Simulation summary

We ran r²SCAN on TiRuRhZn (space group F-43m) and found that its average Bader volume of Ti is 9.0 Å³, its average Bader volume of Ru is 17.7 Å³, its average Bader volume of Rh is 17.6 Å³ and its average Bader volume of Zn is 11.1 Å³.

We ran r²SCAN on orthorhombic Ta4W3Pt intermetallic (space group Pmmm) and found that its average Bader volume of Ta is 14.3 Å³, its average Bader volume of W is 18.7 Å³ and its average Bader volume of Pt is 20.9 Å³.

When hexagonal Mg3Pd2AuGa3 intermetallic (space group P-62m) is calculated with r²SCAN, the average Bader volume of Mg is 5.9 Å³, the average Bader volume of Pd is 26.2 Å³, the average Bader volume of Au is 25.5 Å³ and the average Bader volume of Ga is 18.4 Å³.

We ran r²SCAN on tetragonal Sr2Cu3ZnSn4 intermetallic (space group P-4m2) and found that its average Bader volume of Sr is 19.6 Å³, its average Bader volume of Cu is 18.7 Å³, its average Bader volume of Zn is 18.4 Å³ and its average Bader volume of Sn is 27.8 Å³.